Formula, System, Method, Remark, Result
α-cristobalite SiO2(101) with 4.9 single silanols per nm², "etch step (*O)SiF3 + ClF3(g) → *OClF2 + SiF4(g) (ClF3 breaking the last Si-O back bond; once the site has reacted with 2 HF), 1.63 nm² cell", r2SCAN+rVV10, this method missed its lab check on barriers; a higher saddle may lie on the way; a lower path may exist; the saddle covers only a later part of the step; the saddle covers only part of the step, reverse barrier from the adsorbed products 0.58 eV
a Si dangling bond (backed by two Si and one Ge) near the interface of SiO2 on Si0.5Ge0.5(001) strained to Si, "0.8 Å into the Si0.5Ge0.5 from interface 2, total charge +1, reaction: Si-H + H on an anion → bare Si + H2", HISS, one path at one site in one model; the H2 is bound to the site; the same calculation in HSE06 missed its lab check, "Ea,rev 0.33 eV"